Computed values

DFT-PBEsol run on BaZn2AlGe (I4mm), (100) surface, 8.9 Å film finished: electronic DOS in a window of about ±0.2 eV centered on the Fermi energy = 0.470 states/eV per atom